Within PET-OMat-S+D3(BJ) (machine-learned potential), LiGaCl₄ (C2/m) (-3% axial strain in the [010] direction) is found to have an average volume per atom of 20.7 Å³ per atom.
Within LDA, Fe₅Si₃ (P6₃/mcm) ((0001)-plane biaxial strain: -1.2%) is found to have a DOS within ~0.4 eV of EF of 0.850 states/eV per atom, a spin polarization P close to the Fermi level of -43.05 % and a maximum local spin moment of 1.805 μB. In experiments on unstrained Fe5Si3 (Mn5Si3 type, P63/mcm), the ordered moment is 1.05 μB (for Fe, one of two inequivalent Fe sites).
Within r2SCAN, L12 TiAl₃ is found to have a DOS within ~0.2 eV of EF of 0.539 states/eV per atom, an avg. Fermi velocity vF of 5.455 10⁵ m/s and a relative energy E_rel (reference: C2/m structure) of -251.5 meV atom⁻¹.
wurtzite BN (+3% axial strain in the [0001] direction) was studied in PBEsol, where its average transverse strain equals -0.152 %.